- β-Si3N4(10-10) with 4.5 NH2 and 4.5 NH per nm², O atom (bonded to N of the surface; accepting an H bond from N) of reacted O3 (split into H2NO (with NH2 from the slab, with no bond to the surface) and O2 (on Si)), coverage 0.76 per nm²: r²SCAN+rVV10 (remark: other products may be lower) O–N bond length to the surface 1.28 angstrom, H···acceptor distance of the hydrogen bond accepted from N 2.18 angstrom, vertical distance above the highest heavy atom of the adsorbate-free surface 0.8 angstrom